First-principles data

| formula | symmetry | system | theory | remark | ²⁷Al isotropic hyperfine coupling constant [MHz] | b(²⁷Al) = (A$_{∥}$ − A$_{iso}$)/2 [MHz] |
|---|---|---|---|---|---|---|
| wurtzite aluminium nitride | P6$_{3}$mc | zinc–germanium defect pair (Zn$_{\mathrm{Al}}$–Ge$_{\mathrm{Al}}$), charge -1, spin 1/2, about C1 symmetry, nucleus: Al with 4 N at 1.84 to 1.90 Å, 3.21 Å from the atom with the most spin | PBEsol on HSE06 geometries | this charge is never the stable one; the isotropic part lacks core polarization | 23.8 | 1.79 |
| theta-aluminium oxide | - | vacancy–nitrogen defect pair (Vac$_{\mathrm{Al}}$–N$_{\mathrm{O}}$), charge -2, spin 1, on the Al site with 4 O at a mean 1.77 Å and the O site with 3 Al at a mean 1.83 Å, about Cs symmetry, nucleus: Al with 6 O at 1.81 to 2.08 Å, part of the defect, 6.33 Å from the atom with the most spin | hybrid DFT (HSE06) | the isotropic part lacks core polarization | 0.00 | 0.07 |